{"compound": "CsRbTeF6", "space_group": "P3", "method": "r²SCAN", "modulus of rigidity (G) [GPa]": 9.9, "E [GPa]": 26.3, "Poisson's coefficient ν": 0.33, "volumetric mass density [g cm⁻³]": 4.52, "bulk modulus (K) [GPa]": 25.4, "universal anisotropy index (5G_V/G_R + K_V/K_R − 6)": 0.54}
{"compound": "UAuGa", "space_group": "P63/mmc", "method": "r²SCAN", "6d-projected local density of states at the Fermi level per eV per uranium atom": 0.20, "5f-projected local density of states at the Fermi level per eV per uranium atom": 0.89, "5d-projected local density of states at the Fermi level per eV per gold atom": 0.075, "4s-projected local density of states at the Fermi level per eV per gallium atom": 0.021, "4p-projected local density of states at the Fermi level per eV per gallium atom": 0.16}